compound	space group	method	position of the reflectivity dip [nm]	reflectivity at the dip wavelength [%]
monoclinic Zr$_{4}$GeTe$_{5}$	C2/m	r2SCAN+rVV10	440	32